DFT results

Q: What does r2SCAN give for La2MnIn8 (P4/mmm)?
A: The absolute value of the nuclear quadrupole coupling constant of manganese is 7.94 MHz and the highest-frequency Mn NQR line is 2.38 MHz.